Simulation summary

Ta2W(10-11) surface (No. 164), 9.2 Å film by hybrid DFT (HSE06) → computed bandgap 0.00 eV
Mg2Zn3SSe4 (No. 44) by DFT-PBEsol → lowest zone-center optical phonon frequency (negative if imaginary) 50.17 1/cm
MgSc3Ir2(110) surface (No. 123), 6.6 Å film by HSEsol+SOC (remark: doubtful: it includes the strain energy of another functional's geometry) → E_surf 1.64 J/m2
AlInSe5 (No. 9) by HSE06+D3 → computed bandgap 2.29 eV
Hf2ZrTi3Sn3 (No. 38) by r2SCAN+SOC → near-Fermi-level density of states (DOS, window half-width ≈ 0.4 eV) 0.648 states/eV per atom, ZrTiSn–HfTiSn mixing energy (P-62m endmembers as reference) 0.363 meV/atom
Y8Ir6CuAu (No. 139) by PET-OMat-S (machine-learned potential) → isotropic shear modulus μ (Hill approximation) 35.77 GPa, modulus of elasticity (Hill average) 96.78 GPa, highest phonon frequency at q = 0 for the cell used in the calculation 220.8 1/cm, Y4Ir3Au–Y4Ir3Cu mixing energy (P4/mmm endmembers as reference) 2.303 meV/atom, VRH Poisson's ratio 0.353, aggregate compressional wave velocity VP 3.841 km s⁻¹
Ni2AgTe3 (P-3m1) by DFT (r2SCAN) → near-Fermi-level density of states (DOS, window half-width ≈ 0.4 eV) 0.301 states/eV per atom
Na3AlAs2 (No. 72), neutral Al monovacancy, 48-atom cell by DFT (LDA) (remark: doubtful: the moment doesn't fit the electron count, so bands are partly filled on this k-mesh) → total spin magnetic moment of the cell 1.587 Bohr magnetons, maximum site-projected spin moment 0.135 Bohr magnetons
LaNb2Al4(100) surface (No. 139), 7.0 Å film by DFT-PBEsol → E_surf 1.71 J/m2
Mo5RuPtAl (No. 25) by hybrid DFT (HSE06) → near-Fermi-level density of states (DOS, window half-width ≈ 0.4 eV) 0.450 states/eV per atom
HfSnS2Te2 (No. 156), neutral Te-on-S antisite (site 1 of 4), 36-atom cell, from the pure elements by rev-vdW-DF2 (remark: doubtful: it includes the strain energy of another functional's geometry) → defect formation enthalpy ΔHf 1.18 eV
TiVSn2S8 (No. 10), two-dimensional structure, 1 layer by rVV10 → near-Fermi-level density of states (DOS, window half-width ≈ 0.2 eV) 0.331 states/eV per atom, degree of spin polarisation around EF 63.69 %, maximum site-projected spin moment 0.632 Bohr magnetons
MgWSe4 (P2/c) by DFT-PBEsol → formation energy per atom -0.42 eV per atom
MnCr2WO8 (Cmmm) by PET-OMat-S (machine-learned potential) (remark: not the ground state) → lowest zone-center optical phonon frequency (negative if imaginary) -44.25 1/cm
Mn2AlB2 MAB phase (Cmmm) by DFT-PBEsol → magnetic moment per atom 0.13 μB per atom
Rb3BiF6 (R3), neutral Rb vacancy (site 2 of 3), 30-atom cell by hybrid DFT (HSE06) → average outward movement of the atoms coordinating the defect site 0.179 angstrom, greatest distance moved by any host atom 1.210 angstrom
Mg5Pd4In4 (I4/m), (101) surface, 9.9 Å film by HISS → near-Fermi-level density of states (DOS, window half-width ≈ 0.2 eV) 0.328 states/eV per atom
RhNi2Zn3 (No. 123), Au incorporated on the Ni sublattice, 1 in 8 by PET-OMat-S (machine-learned potential) → ΔE_sub 0.18 eV
In2BAs3 (No. 156), Cd incorporated on the In sublattice (site 4 of 4), 1 in 16 by DFT (r2SCAN) → maximum site-projected spin moment 0.092 Bohr magnetons
LaH2I (No. 164), two-dimensional structure, 1 layer by r2SCAN+D3(BJ) → electron affinity (EA) 3.74 eV
LiYCu2P2 (P-3m1), (10-10) surface, 10.2 Å film by r2SCAN+rVV10 → E_vac − EF 4.61 eV
Nb2FeB2 (P4/mbm) by DFT-PBEsol → formation energy per atom -0.68 eV per atom
K2BaTa3O9 (No. 164), W incorporated on the Ta sublattice (site 2 of 2), 1 in 6 by DFT-PBEsol → ΔE_sub 2.59 eV
aluminum diboride (No. 191), Zr incorporated on the Al sublattice, 1 in 18 by BEEF-vdW (remark: doubtful) → ΔE_sub -1.73 eV